According to r²SCAN+rVV10, the reaction O-H* + Mn(iPr-amd)2 → O-Mn(iPr-amd)* + HiPr-amd (Mn(iPr-amd)2 = bis(N,N'-diisopropylacetamidinato)manganese) at a full inhibitor layer of (dimethylamino)trimethylsilane (bound by SiMe3(NMe2) + H* → SiC3H9* + C2H7N; 2.8 per nm²), less one molecule per cell, on amorphous SiO2 with 4.1 OH per 100 Å² of surface (slab cell with a surface area of 1.45 nm²) (remark: not checked against measurements; one patch of a glass that a learned potential made; the slab has a lower form) has an energy of the transition state with respect to the separated reactants of -0.30 eV, a reaction energy with the products still adsorbed, referenced to the separated reactants of -1.08 eV and an overall reaction energy, separated reactants to separated products of -0.29 eV.

According to r²SCAN+rVV10, tricarbonyl(2,3-dimethylbutadiene)ruthenium adsorbed on m-HfO2(-111) with surface hydroxyls present as bridging OH (2.3 nm⁻²) and terminal OH (2.3 nm⁻²) (slab cell with a surface area of 1.31 nm²) has a change in the cell's dipole moment on adsorption (positive if its positive end points outward) of 0.51 e Å, a ZPE correction to E_ads of 0.04 eV and a harmonic adsorption entropy at 250 °C and 1 bar of -210 J/(mol K).

At the transition-state theory on rev-vdW-DF2//r²SCAN+rVV10 level, the reaction MoO2Cl2 → MoOCl2* + O* at a full inhibitor layer of ethanol (bound by EtOH → C2H5O* + ½ H2; 6.7 per nm²), less one molecule per cell, on bare W(110) slab (at a gas pressure of 10 Pa, in a 1.48 nm² simulation cell) (remark: not checked against measurements; from a constrained structure, not a true saddle; other bonds change too; the reference layer relaxed to a lower form; the top may be a constrained point on the way into the layer; the top of the way in, as none of the reaction's own was located; with estimated vibrations) shows a log10 kr (reverse reaction, kr in s⁻¹) at 400 °C of -7.4.

At the transition-state theory on rev-vdW-DF2//r²SCAN+rVV10 level, the reaction [C11H26NSi]* + Hf(NMe2)4 → NMe2* + [C11H26NSi]Hf(NMe2)3* (Hf(NMe2)4 = tetrakis(dimethylamido)hafnium) at a full inhibitor layer of (dimethylamino)dimethyl(octyl)silane (bound by SiMe2(nOct)(NMe2) → SiC12H28N* + ½ H2; 1.9 per nm²), less one molecule per cell, on bare Ru(0001) slab (at a gas pressure of 10 Pa, in a 1.57 nm² simulation cell) (remark: not checked against measurements; from a constrained structure, not a true saddle; the final products' energy is unknown; the reference layer relaxed to a lower form; with estimated vibrations) shows a base-10 logarithm of the per-site net rate in s⁻¹ at 150 °C, assuming no competing reactions of -26.0, a base-10 logarithm of the per-site net rate in s⁻¹ at 250 °C, assuming no competing reactions of -22.3 and a base-10 logarithm of the per-site net rate in s⁻¹ at 350 °C, assuming no competing reactions of -19.8.

At the transition-state theory on optB88-vdW//r²SCAN+rVV10 level, the reaction [C7H6O]* + Ru(tmm)(CO)3 → [C7H6O]Ru(tmm)(CO)2* + CO (Ru(tmm)(CO)3 = tricarbonyl(trimethylenemethane)ruthenium) at a full inhibitor layer of benzaldehyde (bound by benzaldehyde → benzaldehyde*; 2.2 per nm²), less one molecule per cell, on pristine TiN(100) (at a gas pressure of 10 Pa, in a 1.78 nm² simulation cell) (remark: not checked against measurements; from a constrained structure, not a true saddle; with estimated vibrations) shows an Arrhenius activation energy referenced to the adsorbed state at 250 °C of 1.50 eV, a log10 of the rate constant from the adsorbed state in s⁻¹ at 250 °C of -1.3 and a log10 of the reaction probability per impingement at T = 250 °C of -10.4.